compound; symmetry; case; method; result
tetragonal BeTlAlSe₄; I4̄, #82; -; DFT-r2SCAN; formation energy -0.7 eV per atom
monoclinic Ba₂ZnO₂Br₂; C2/m, #12; at the lattice parameters of Sr₂ZnO₂Br₂; DFT-r2SCAN; theoretical band gap 4.6 eV
cubic Co₅In₃; Im3̄m, #229; -; DFT-HSE06; "density of states within about 0.4 eV of the Fermi level 0.287 states/eV per atom; spin polarisation near the Fermi level -36.56 %; largest spin moment on one atom 2.114 μB"
triclinic SnZrSiGeO₇; P1, #1; -; DFT-PBEsol; formation energy -2.4 eV per atom